First-principles data

Crystal	Space group	System	Theory	Remark	Result
HfSiO4	I41/amd	Si on Hf's site next to a vacancy of Hf, charge 0, spin 1, about C1 symmetry, nucleus: Hf with 8 O at 1.98 to 2.38 Å, 3.98 Å from the atom with the most spin	r²SCAN on HSE06 geometries	-	net spin on the atom (in its Voronoi cell) -0.009 electrons
zinc-blende GaAs	F-43m	vacancy of Ga next to interstitial H, net spin 2 μB at charge 0 and 1 μB at charge -1	DD-r²SCAN	the spin is unsure	mass-weighted displacement ΔQ between the charge states (0/-1) 2.99 amu^½ Å; largest displacement of an atom between the charge states (0/-1) 0.22 Å